Calculated properties

An Al vacancy in ordered Ga0.875Al0.125P [#216] was studied in r2SCAN with HSE06 band edges (remark: further charges may be stable), where its (+1/−2) transition level above the valence band equals 1.08 eV, its (+1/−2) transition level below the conduction band equals 1.19 eV, its (−2/−3) triple acceptor level above the valence band equals 1.32 eV and its (−2/−3) triple acceptor level below the conduction band equals 0.95 eV.

Within HSE06, N substituting for O in lithium tantalate [#62] (8d: 0.2, 0.6, 0.71) is found to have a (+3/+2) triple donor level above the valence band of 1.64 eV, a (+3/+2) triple donor level below the conduction band of 2.60 eV, a (0/−1) acceptor level above the valence band of 1.76 eV and a (0/−1) acceptor level below the conduction band of 2.48 eV.

Within r2SCAN with HSE06 band edges, interstitial F in ZrF4 [P21/c] is found to have a (+1/0) donor level above the valence band of 1.55 eV, a (+1/0) donor level below the conduction band of 6.29 eV, a (0/−1) acceptor level above the valence band of 2.42 eV and a (0/−1) acceptor level below the conduction band of 5.42 eV.

The S–Ge complex (S_O–Ge_Si) in alpha-quartz silica [#154] was studied in PBE0 (remark: Ge_Si–S_O(+3) may not be converged; the host may rearrange around Ge_Si–S_O(+3)), where its (+3/+1) transition level above the valence band equals 0.86 eV.

Within r2SCAN with HSE06 band edges, Mg substituting for Cu in Ag2CuAsO4 [#1] is found to have a (+1/0) donor level above the valence band of 0.99 eV and a (+1/0) donor level below the conduction band of 0.11 eV.

Within HSE06, O vacancy in In7GeIrO8 [F-43m] (site 16e at 0.6 0.6 0.6) (remark: further charges may be stable) is found to have a (+2/0) transition level above the valence band of 1.29 eV and a (+2/0) transition level below the conduction band of 0.09 eV.

Within r2SCAN with HSE06 band edges, As substituting for Si in γ-yttrium disilicate is found to have a (+1/−1) transition level above the valence band of 3.79 eV, a (+1/−1) transition level below the conduction band of 2.94 eV, a (−1/−3) transition level above the valence band of 5.78 eV and a (−1/−3) transition level below the conduction band of 0.95 eV.

C substituting for O in lead sesquioxide [#14] (reduced coordinates (0.06, 0.07, 0.36), position 4e) was studied in r2SCAN with HSE06 band edges (remark: further charges may be stable), where its (+4/+3) transition level above the valence band equals 0.41 eV, its (+4/+3) transition level below the conduction band equals 1.58 eV, its (+3/+2) triple donor level above the valence band equals 0.58 eV, its (+3/+2) triple donor level below the conduction band equals 1.41 eV, its (+2/0) transition level above the valence band equals 1.15 eV and its (+2/0) transition level below the conduction band equals 0.84 eV.